orthorhombic CaMg4Cu (Pmma, No. 51)
functional: r²SCAN
product of resistivity and electron mean free path along the least favourable axis: 24.5 ×10⁻¹⁶ Ω m²

orthorhombic Y2FeRh2Ir2B4 (Fmmm, No. 69)
functional: r²SCAN
product of resistivity and electron mean free path along the least favourable axis: 32.9 ×10⁻¹⁶ Ω m²

orthorhombic Sc2CrB6 (Pbam, No. 55)
functional: r²SCAN
product of resistivity and electron mean free path along the least favourable axis: 114 ×10⁻¹⁶ Ω m²

RhZn2 (Pnma)
functional: r²SCAN
product of resistivity and electron mean free path along the least favourable axis: 22.6 ×10⁻¹⁶ Ω m²

orthorhombic MgFe3B4 (Cmcm, No. 63)
functional: r²SCAN
product of resistivity and electron mean free path along the least favourable axis: 41.4 ×10⁻¹⁶ Ω m²
current spin polarization: -26 %

ThPSe (P4/nmm)
functional: r²SCAN
product of resistivity and electron mean free path along the least favourable axis: 311 ×10⁻¹⁶ Ω m²

orthorhombic La2Ag5Zn5 (Pmmm, No. 47)
functional: r²SCAN
product of resistivity and electron mean free path along the least favourable axis: 15.9 ×10⁻¹⁶ Ω m²

tetragonal Ba2IrCuN (P4/mmm, No. 123)
functional: r²SCAN+rVV10
product of resistivity and electron mean free path along the least favourable axis: 26.1 ×10⁻¹⁶ Ω m²